{"compound": "bare Rh(111) surface", "system": "C atom (bonded to 2 H and 2 C) of intact adsorbed EtCOOH, surface concentration Γ = 1.01 nm⁻²", "method": "PBEsol ΔSCF on r2SCAN+rVV10 geometries", "remark": "its lab check passed, but had no case like this; the hole is probably overscreened in this small cell; a charge-transfer final state, so the main line may lie higher", "C 1s binding energy (referenced to the Fermi level, calibrated to one measured line) [eV]": 285.70}
{"compound": "gaseous Mo(C2H4)", "system": "name: (ethylene)molybdenum", "method": "r2SCAN-D4//ωB97X-D3(BJ)", "remark": "not checked against measurements", "first vertical ionization energy [eV]": 7.23, "adiabatic ionization energy [eV]": 6.68, "vertical electron affinity EA_v [eV]": 0.37}
{"compound": "titanium ruthenium germanide TiRuGe", "space_group": "Ima2, #46", "system": "r2SCAN-relaxed structure, c < a < b", "method": "PBEsol + Boltzmann transport with a constant mean free path", "remark": "not checked against measurements", "three-axis-averaged transverse orbital Δρ/ρ(0) at Bℓ = 100 T nm (ℓ the mean free path) [%]": 1.7, "three-axis-averaged transverse orbital Δρ/ρ(0) at Bℓ = 1000 T nm (ℓ the mean free path) [%]": 42, "orbital contribution to the longitudinal magnetoresistance at Bλ = 100 T nm, averaged over x, y and z [%]": 0.58, "orbital contribution to the longitudinal magnetoresistance at Bλ = 1000 T nm, averaged over x, y and z [%]": 11}
{"compound": "quartz (SiO₂)", "space_group": "P3₂21, #154", "system": "V_O–V_O pair, charge +1, spin 1/2, about C1 symmetry, nucleus: O with 2 Si at 1.61 to 1.64 Å, 3.35 Å from the atom with the most spin", "method": "r2SCAN on HSE06 geometries", "remark": "this charge is never the stable one; in a test radical the isotropic part was over 25% off the all-electron value", "isotropic ¹⁷O hyperfine constant A_iso [MHz]": -26.0, "¹⁷O anisotropic hfi parameter (A∥ − a)/2 [MHz]": -4.73}
{"compound": "missing O atom with 2 H atoms added, near the boundary of amorphous HfO₂ on amorphous InGaZn₄O₇", "system": "0.9 angstroms inside the InGaZn₄O₇ (amorphous) from interface 2", "method": "HSE06 hybrid DFT", "remark": "one site in one model; a nearby site is lower; a lower state of another sort isn't counted; a lower structure may be missing; the passivant doesn't stay bonded at the defect; not checked against measurements", "E_reaction (passivation, H₂ reservoir) at E_F = E_midgap of amorphous InGaZn₄O₇, negative for exothermic [eV]": -3.52}
{"compound": "a 6-atom Mo cluster on Ta(110)", "system": "lowest form found, unreacted with the surface", "method": "GGA-PBEsol", "remark": "the same calculation in r2SCAN+rVV10 missed its lab check", "energy per atom to break the cluster up completely into isolated adatoms on the surface [eV]": 0.65, "E_(N−1) + E_1 − E_N (adsorbed clusters and isolated adatom) [eV]": 1.00, "E/atom above the bulk metal [eV]": 0.64, "E_bind per atom, free-atom reference (positive = stable) [eV]": 6.48, "dissociation energy into adsorbed 4-atom and 2-atom clusters [eV]": 1.05, "dissociation energy into adsorbed 3-atom and 3-atom clusters [eV]": 1.35}
{"compound": "clean m-ZrO₂(1̄11)", "system": "recoil ejection of O from the surface, outermost surface O, 2-fold coordinated to Zr, one run after a 10.6 eV kick straight out along the normal, lateral cell area 1.33 nm², 0 K", "method": "r2SCAN molecular dynamics", "restoring force on the oxygen atom at t = 56.7 fs [eV/Å]": 0.52, "restoring force on the oxygen atom at t = 69.41 fs [eV/Å]": 0.31}
{"compound": "Cu₂O(100) with a bridging OH density of 5.6 nm⁻², as a model of the native oxide on Cu", "system": "(1-ethyl-1,4-cyclohexadiene)(ethylbenzene)ruthenium adsorbed, lateral cell area 1.43 nm², under 10 Pa of gas", "method": "transition-state theory on r2SCAN+rVV10", "remark": "not checked against measurements; crowded by its periodic images", "log₁₀ of the equilibrium fractional surface coverage of the undissociated molecule at 250 °C, reactions excluded": -3.9}
{"compound": "peroxide-type STH defect (q = +2) in a-InGaZnO (In/Ga/Zn = 1/3/6)", "system": "at most a few Å from an O site at E_VBM, starting coordination 3 × Zn (r = 1.87, 1.91, 1.92 Å), μ_e at the CBM, vs. the perfect film", "method": "r2SCAN meta-GGA", "remark": "a learned potential made the glass; not checked against measurements, and a related check on crystals missed; one site in one model; the holes would rather be in the valence band", "E_form, charge state +2 [eV]": 3.74}
{"compound": "amorphous InGaZnO4 (cooled at 3 K/ps)", "system": "13 non-hydroxyl O atoms (those within 4 Å of the defect) at interstitial H (charge -1; as a hydroxyl; nearest metals Ga at 2.4 Å, In at 2.5 Å, Zn at 2.6 Å, In at 2.6 Å and Ga at 3.5 Å)", "method": "r2SCAN meta-GGA", "remark": "not checked against measurements; a learned potential made the glass; metals trap two of the electrons, and in HSE06 such forms are almost never as stable as charge +1; includes a lasting rearrangement of the glass; without the cell's charged background, about 0.2 eV higher per unit of positive charge", "mean initial-state ΔE_B(O 1s) relative to the same atoms with no defect [eV]": 0.28}
{"compound": "Ba-substituted perovskite SrTiO₃ (3 Ba on Sr sites per 4 formula units)", "system": "lowest arrangement found, (001) film at -1% biaxial strain, space group Pm", "method": "GGA-PBEsol", "remark": "not checked against measurements; functionals give different space groups; for one orientation of the dopants", "strain energy with respect to the stress-free structure [meV per formula unit]": 5.7, "mean in-plane stress (positive for tension) [GPa]": -1.5}
{"compound": "stack of α-In2Se3-type In2S3 (fourfold side down), α-In2Se3-type In2S3 (fourfold side down) and α-In2Se3-type In2S3 (fourfold side up) (bottom to top) in AbBcA BcCaB CbAaC stacking", "system": "site letters run upward through the stack, cations lowercase and anions uppercase", "method": "HSE06 on r2SCAN+rVV10 geometries", "remark": "not checked against measurements", "change in average atomic-site electrostatic potential from layer 1 to layer 2 (numbered from the bottom up) [mV]": -1665.9, "change in average atomic-site electrostatic potential from layer 2 to layer 3 (numbered from the bottom up) [mV]": -26.6}